First-principles data

[HSE06 hybrid DFT] CuHfTi (space group I4mm), -3% uniaxial strain along [100]: volume = 16.9 Å³/atom
[DFT (PBEsol)] CaAuAg3 (space group I4mm): volume = 20.7 Å³/atom